{"formula": "In3GaPAs3", "sg": "Cm", "case": "-1% biaxial strain in the (001) plane", "xc": "evGW@r2SCAN", "calculated energy band gap [eV]": 0.7}
{"formula": "C2H6P10S2", "sg": "P-1", "xc": "HISS", "calculated energy band gap [eV]": 0.0}
{"formula": "SnPt2SSe5", "sg": "P3m1", "xc": "HSE06", "calculated energy band gap [eV]": 0.6}
{"formula": "K4Li2AlGaP4", "sg": "I222", "case": "-0.75% biaxial strain in the (001) plane", "xc": "GLLB-SC", "calculated energy band gap [eV]": 3.3}